MS2 run on HfSiO4 (#216), B replacing Si, 1 in 4 finished: net spin magnetization integrated over the cell = 1 μB, largest single-site spin moment (m_max) = 0.184 μB
PBE0 run on SnSi2CGe2 (#156), Bi replacing Sn, 1 in 4 (remark: doubtful) finished: net spin magnetization integrated over the cell = 0.500 μB, largest single-site spin moment (m_max) = 0.034 μB
PBEsol run on CrWSe4 (#187), Br replacing Se (next to 3 W), 1 in 16 (remark: doubtful: the moment doesn't fit the electron count, so bands are partly filled on this k-mesh) finished: net spin magnetization integrated over the cell = 0.621 μB, largest single-site spin moment (m_max) = 0.163 μB
PBEsol run on HfO2 (P42/nmc), N substituting for O, under -2% of biaxial strain in the (001) plane, 6.25% N (remark: doubtful) finished: net spin magnetization integrated over the cell = 0.999 μB, largest single-site spin moment (m_max) = 0.392 μB
PBEsol run on Ga5AlSe3S3, neutral Se antisite on the Ga site (next to 1 Al, 2 S and 1 Se) in a sheet, 36-atom cell finished: net spin magnetization integrated over the cell = 0.998 μB, largest single-site spin moment (m_max) = 0.109 μB
LDA run on β-Si3N4, C replacing N (site 2 of 2), 1 in 16 finished: net spin magnetization integrated over the cell = 1 μB, largest single-site spin moment (m_max) = 0.651 μB
PBEsol run on RuSc2LaO6 (#146), N replacing O (3-fold site), 1 in 24 finished: net spin magnetization integrated over the cell = 5 μB, largest single-site spin moment (m_max) = 0.825 μB
revTPSS run on MgCdZnO3 (P-3m1), neutral Mg vacancy, 48-atom cell finished: net spin magnetization integrated over the cell = 1.983 μB, largest single-site spin moment (m_max) = 0.197 μB
PBEsol run on marcasite-type FeSe2 (Pnnm), Ir substituting for Fe, 1 in 8 (remark: doubtful) finished: net spin magnetization integrated over the cell = 0.997 μB, largest single-site spin moment (m_max) = 0.194 μB
PBE run on HfZrSi2O8 (I-4), Ga substituting for Si (site 1 of 2), 1 in 4 (remark: doubtful) finished: net spin magnetization integrated over the cell = 0.999 μB
PBE run on PdNaPSe4 (#69), neutral P antisite on the Pd site, 28-atom cell finished: net spin magnetization integrated over the cell = 0.985 μB, largest single-site spin moment (m_max) = 0.544 μB
PBE+D3(BJ) run on rock-salt SrO (Fm-3m), neutral Sr vacancy, 32-atom cell finished: net spin magnetization integrated over the cell = 1.998 μB, largest single-site spin moment (m_max) = 0.197 μB